* MnP-type nickel monosilicide (No. 62), gallium–vacancy pair moving on the nickel sublattice, path: the lowest for long-range travel along one line: GGA-PBEsol (remark: a rival form or path lies close; not checked against measurements) migration barrier at a hydrostatic volumetric strain of -1.5% 2.399 eV, migration barrier at a hydrostatic volumetric strain of +1.5% 2.148 eV, hopping barrier for (001) biaxial strain of -2% 2.330 eV, hopping barrier for (001) biaxial strain of +2% 2.072 eV, migration energy at -1% strain under uniaxial stress along [100] 2.325 eV, migration energy at +1% strain under uniaxial stress along [100] 2.219 eV
* Mo(cyclo[CCHCHCHCHCH]) adsorbed on Mo(321) precovered with 7.2 C per nm², periodic surface cell of 1.11 square nanometres: RPBE//rev-vdW-DF2 (remark: the same calculation in rev-vdW-DF2 missed its lab check on clean surfaces; the surface itself rearranges; the layer rearranges into a higher form than its reference, and a lower one may exist) formation energy referenced to solid Mo and gas-phase CH<sub>4</sub> and H<sub>2</sub> 6.82 eV, shift in adsorption energy vs. the clean surface (positive if weaker) 0.00 eV
* interstitial H in a stack of monoclinic HfO2(010) between TiN(001) electrodes, 3.1 Å inside the electrode from interface 1, 9.4×10¹³ per cm²: r²SCAN (remark: one site in one model; not checked against measurements) ΔE<sub>f</sub> at the gate-electrode Fermi level, H<sub>2</sub> molecules as reference 2.35 eV
* gas-phase ion-pair formation e⁻ + AlH2(OEt) → AlH2⁻ + OEt⁺ (rearranged) + e⁻: ωB97M-V//ωB97X-D3(BJ) (remark: not checked against measurements) thermodynamic threshold energy at 0 K 10.11 eV